First-principles data

| compound | symmetry | system | functional | remark | result |
|---|---|---|---|---|---|
| amorphous InGaZnO$_{4}$ cooled from the melt at 3 K/ps | - | O atom (bonded to 1 In, 1 Ga and 2 Zn; 3.02 Å from the defect) at interstitial H (charge -1; as H on metal; nearest metals Zn at 1.6 Å, Ga at 2.0 Å, Zn at 2.2 Å, Zn at 2.8 Å and Ga at 2.9 Å) | r²SCAN | such values missed their lab check; a learned potential made the glass; usually not the lowest form at this charge | oxygen-17 quadrupolar coupling C_Q 1.64 MHz; asymmetry η$_{Q}$ of the quadrupole coupling tensor 0.84 |
| cubic Mo | Im$\bar{3}$m | freestanding 1.1 nm thick membrane with (100) surface orientation, made, 7 atomic layers thick, top surface covered by an ordered hydrogen overlayer at 10.1 atoms nm⁻², T = 300 K, current ∥ [001] | r²SCAN | not checked against measurements | G$_{ball}$/W (ΔE$_{F}$ = -0.2 eV) 11.2 G₀/nm; G$_{ball}$/W (ΔE$_{F}$ = -0.1 eV) 11.6 G₀/nm; G$_{ball}$/W (ΔE$_{F}$ = +0.1 eV) 13.0 G₀/nm; G$_{ball}$/W (ΔE$_{F}$ = +0.2 eV) 12.9 G₀/nm |
| RhSi | Pnma | (010) surface, axes: 5.6 × 3.1 × 6.4 Å | optB88-vdW//rev-vdW-DF2 | not checked against measurements | WF 5.00 eV |
| amorphous In-Zn-O with In:Zn = 2:1 | - | In atom (neighbours O at 2.04, 2.18, 2.24 and 2.30 Å; H at 1.81 Å; nearest metal In at 3.31 Å; 1.81 Å from the defect) at an O vacancy holding one H (charge +1; as H on metal; the missing O was bonded to 3 In; nearest metals In at 1.8 Å, In at 2.1 Å, In at 3.5 Å, In at 3.6 Å and In at 3.6 Å) | LAK on r2SCAN geometries | such values missed their lab check, which had only other elements; a learned potential made the glass; includes a lasting rearrangement of the glass | ¹¹⁵In quadrupolar coupling constant C_Q -286 MHz; asymmetry η$_{Q}$ of the quadrupole coupling tensor 0.21 |
| zinc-blende BP | F$\bar{4}$3m | carbon atom occupying a phosphorus lattice site, defects of charge -1, ignoring scattering from mobile carriers | r2SCAN + T-matrix and Boltzmann transport | this method missed its lab check on dopants that give free carriers | critical defect concentration for a 10% drop in κ$_{L}$ at 300 K 3.2e+19 cm⁻³; critical defect concentration for a 50% drop in κ$_{L}$ at 300 K 5.1e+20 cm⁻³ |
| monoclinic HfO2 | P21/c | N on O's site next to a vacancy of O, in its lowest form at each charge | HSE06 | not checked against measurements | lowest eigenvalue of the elastic dipole tensor in charge state -1, with the Fermi level at the VBM (positive for lattice expansion) -1.5 eV; median eigenvalue of P$_{ij}$ for q = -1 and E$_{F}$ = E$_{v}$ (positive = lattice expansion) -1.0 eV; elastic dipole tensor, max. principal value (q = -1, E$_{F}$ at VBM, > 0 for expansion) 4.5 eV |
| bare Ir(111) facet | - | reaction TiCl3* → TiCl2* + Cl* (further dissociation; following TiCl4 → TiCl3* + Cl*; the grafted Ti is bonded to three Ir of the surface), cell cross-section 1.02 nm² parallel to the surface | rev-vdW-DF2//r2SCAN+rVV10 | not checked against measurements | energy barrier 0.42 eV; reverse barrier 0.16 eV |
| electron-attachment-induced fragmentation of vapor-phase SeBr$_{3}$ into SeBr$_{2}$⁻ and neutral Br | - | - | B2GP-PLYP-D3(BJ)//ωB97X-D3(BJ) | not checked against measurements | thermochemical threshold E$_{th}$(0 K) -1.79 eV |
| K adatom on a free-standing GaS monolayer containing a single top-layer S vacancy | - | - | rev-vdW-DF2 on r2SCAN+rVV10 geometries | not checked against measurements; may not be converged | top-to-bottom penetration barrier (E$_{b}$) from the as-landed adsorbed state 3.21 eV; ΔE‡ for upward passage through the sheet, relative to the landing site on the lower face 3.33 eV |
| zircon-type HfSiO$_{4}$ | - | vacancy on the hafnium sublattice, charge -3, spin 1/2, about Cs symmetry, nucleus: Hf with 8 O at 1.96 to 2.36 Å, 2.35 Å from the atom with the most spin | PBEsol on HSE06 geometries | this charge is never the stable one | Voronoi atomic spin population ρ -0.007 electrons |
| polar orthorhombic (Pca21) HfO2 with uncompensated vacancies on 1.56% of the O sites | - | (001) film at +2% biaxial strain, Hf32O63 cell, lowest unconstrained path found for polarization reversal in 32 formula units | HSE06 on r2SCAN+rVV10 geometries | the saddle is unconfirmed | calculated E$_{g}$ (at the transition state) 2.55 eV |
| the gas-phase reaction Zr(NEt2)(OMe)3 → Zr(OMe)3 + NEt2 | - | - | ωB97M-V//PBE0-D3(BJ) | not checked against measurements | bond dissociation enthalpy (BDE) at 298 K 351.5 kJ mol⁻¹; ΔG$_{r}$ at 298 K and 1 bar 293 kJ mol⁻¹; ΔG$_{r}$ at 500 K and 1 bar 251 kJ mol⁻¹; ΔG$_{r}$ at 700 K and 1 bar 209 kJ mol⁻¹ |
| quartz (SiO$_{2}$) | P3$_{2}$21 | pair made of a vacancy on the oxygen sublattice and a tin atom occupying a silicon lattice site, charge state +2 | r²SCAN | - | Bader effective charge of an individual O atom at a distance of 4.9 Å from the defect center -1.58 e; Bader effective charge of an individual O atom at a distance of 5.2 Å from the defect center -1.61 e; average Bader charge of 2 Si atoms 5.8 Å from the defect center 3.21 e; Bader effective charge of an individual Si atom at a distance of 5.9 Å from the defect center 3.23 e; Bader effective charge of an individual O atom at a distance of 7.2 Å from the defect center -1.61 e |
| Ru (0001), bare | - | HfCl4 adsorbed on a full inhibitor layer of methanethiol (bound by MeSH → CH3S* + ½ H2; 6.3 per nm²), at a gas pressure of 10 Pa, in a 1.57 nm² simulation cell | transition-state theory on r2SCAN+rVV10 | not checked against measurements; the inhibitors move aside, over an unknown barrier; with estimated vibrations | log10(equilibrium coverage) of the molecularly adsorbed species at 250 °C, as a fraction of sites and with reactions neglected -2.2 |
| the reactant complex of the gas-phase reaction Si(CH3)3(NHSi(CH3)3) + Si(OH)(NH2)3 → Si(CH3)3(OSi(NH2)3) + Si(CH3)3(NH2) | - | singlet; second reactant: a molecular model of a silanol on nitride; surface modeled: silicon nitride | ωB97M-V//ωB97X-D3(BJ) | not checked against measurements | H − H(separated reactants) at 298 K -33.8 kJ mol⁻¹ |
| polar orthorhombic (Pca21) HfO$_{2}$ with Zr on 25% of the cation sites | - | stress-free, one Hf$_{24}$Zr$_{8}$O$_{64}$ SQS, monodomain, 1 = long axis, 3 = polarization direction with fluorite as the nonpolar reference | r²SCAN | not checked against measurements | stiffness tensor element c$_{11}$ 382 GPa; stiffness tensor element c$_{22}$ 411 GPa; stiffness tensor element c$_{33}$ 403 GPa; stiffness tensor element c$_{23}$ 132 GPa; stiffness tensor element c$_{13}$ 110 GPa; stiffness tensor element c$_{12}$ 146 GPa |
| gaseous Ta(SiMe3)Cl4 | - | name: tetrachloro(trimethylsilyl)tantalum | ωB97M-V//ωB97X-D3(BJ) | - | Ta 5d character of the excess-electron orbital in the relaxed anion 75 %; Cl 3p character of the excess-electron orbital in the relaxed anion 18 %; proportion of the added electron's orbital lying outside the occupied shells of the free atoms at the optimized anion geometry 6 %; RMS orbital radius of the additional electron in the relaxed negative ion 1.7 Å |
| amorphous SiO2 with one OH group to six Si (modelled as Si36O75H6) | - | one Ne atom, at one cell's lowest site, centred 3.03 Å from the nearest atom of the undisturbed glass, closest contact Ne to O 3.04 Å | r2SCAN on r2SCAN+rVV10 geometries | not checked against measurements; the glass is a bond-switching model | incorporation energy E$_{inc}$ (free-gas reference, negative means bound) -0.07 eV |
| Li7Sn2 | Cmmm | r2SCAN structure, axes c < a < b | LAK + Boltzmann transport with a constant mean free path | the same calculation in r2SCAN missed its lab check; a component's sign depends on the scattering that is assumed; so anisotropic that a polycrystal's value can lie far from the mean | weak-field ordinary Hall coefficient at 295 K with the magnetic field along the a axis 0.223 ×10⁻¹⁰ m³/C; initial slope dρ_H/dB of the ordinary Hall resistivity for B ∥ b at 295 K (negative if electron-like) -4.23 ×10⁻¹⁰ m³/C; ordinary part of the weak-field Hall coefficient at 295 K for H//c (R$_{H}$ < 0 if electron-like) -8.07 ×10⁻¹⁰ m³/C; ordinary ⟨R$_{H}$⟩ (295 K, B → 0, orientation average) -4.02 ×10⁻¹⁰ m³/C |
| gaseous HfCl2I | - | name: dichloroiodohafnium | binary-encounter-Bethe (BEB) theory on Hartree-Fock orbitals with an ωB97M-V threshold | not checked against measurements; Hartree-Fock's electronic state may differ from DFT's | total electron-impact ionization cross section at 50 eV 14.8 Å²; total electron-impact ionization cross section at 70 eV 15.0 Å²; total electron-impact ionization cross section at 100 eV 14.1 Å²; total electron-impact ionization cross section at 200 eV 10.7 Å²; total electron-impact ionization cross section at 500 eV 6.07 Å²; total electron-impact ionization cross section at 1000 eV 3.63 Å² |
| atomic molybdenum adsorbed as a layer on Si-terminated Mo$_{3}$Si(110) | - | 1.35 nm² of surface per periodic cell | rev-vdW-DF2 | not checked against measurements; at best metastable in rev-vdW-DF2 | mean formation energy per adsorbate under Mo-rich conditions (μ_Mo of the bulk solid) at 18.5 nm⁻² 0.46 eV |
| inward diffusion of B at the Ru/Si-terminated CsCl-type RuSi(110) surface | - | 1.4 B atoms/nm², from its most stable site up to 2.15 Å deep to that 2.15 to 4.3 Å deep | rev-vdW-DF2 | not checked against measurements; a host atom moved far off its site | overall activation barrier E$_{a}$ (not ZPE-corrected) 2.76 eV; change in the energy barrier on including zero-point energy 0.01 eV; prefactor of the rate constant at 300 °C 3.8e+12 s⁻¹ |
| the gas-phase dissociative electron attachment e⁻ + MoCl3(OtBu) → MoCl2(OtBu) + Cl⁻ | - | - | r2SCAN-D4//ωB97X-D3(BJ) | not checked against measurements | thermochemical threshold E$_{th}$(0 K) 0.07 eV |
| bare (100) face of TiN | - | reaction HfCl4 → HfCl4* (between the inhibitors) at a full inhibitor layer of butanal (bound by butanal → C4H7O* + ½ H2; 5.6 per nm²), less one molecule per cell,, cell footprint 1.78 nm² | r2SCAN+rVV10 | not checked against measurements | E(adsorbed products) − E(separated reactants) -1.92 eV |